formula & case & method & remark & result \\
\hline
reaction of [Ta(C$_{2}$H$_{3}$O$_{2}$)$_{2}$(OH)$_{3}$] with H$_{2}$O in water to give [TaO(C$_{2}$H$_{3}$O$_{2}$)$_{2}$(OH)$_{2}$(H$_{2}$O)]⁻ and H⁺ & ligand, in any protonation state: acetate & r2SCAN-D4/SMD//B3LYP-D4 with no outer waters and a literature proton hydration energy & the same calculation in ωB97M-V/SMD missed its lab check; the method's mean absolute error on like measurements is 4.0 log units & −log₁₀ K$_{a}$ (T = 25 °C) 4.6 \\
deprotonation of [Pb(C$_{6}$H$_{4}$O$_{2}$)(H$_{2}$O)$_{2}$] in water to give [Pb(C$_{6}$H$_{4}$O$_{2}$)(OH)]⁻, H$_{2}$O and H⁺ & ligand, in any protonation state: catecholate & r2SCAN-D4/SMD//B3LYP-D4 with 12 explicit outer waters & the same calculation in ωB97M-V/SMD missed its lab check; the method's mean absolute error on like measurements is 2.6 log units & −log₁₀ K$_{a}$ (T = 25 °C) 8.4 \\
the aqueous equilibrium [Zr(C4H3O6)(OH)(H2O)3] ⇌ [Zr(C4H3O6)(OH)2(H2O)2]⁻ + H⁺ & ligand, in any protonation state: L-tartrate & ωB97M-V/SMD//B3LYP-D4 with no outer waters and a literature proton hydration energy & this method missed its lab check; the method's mean absolute error on like measurements is 4.1 log units & −log₁₀ K$_{a}$ (T = 25 °C) 5.7; standard free energy of reaction (ΔG°_r, 25 °C) 32.4 kJ mol⁻¹ \\
equilibrium between [Ca(C$_{2}$H$_{4}$NO$_{2}$)(H$_{2}$O)$_{5}$]⁺ + H$_{2}$O and [Ca(C$_{2}$H$_{4}$NO$_{2}$)(OH)(H$_{2}$O)$_{5}$] + H⁺ in water & ligand, in any protonation state: glycinate & LC-ωPBE-D3(BJ)/SMD//B3LYP-D4 with no outer waters and a literature proton hydration energy & the same calculation in ωB97M-V/SMD missed its lab check; the method's mean absolute error on like measurements is 4.1 log units & −log₁₀ K$_{a}$ (T = 25 °C) 19.2 \\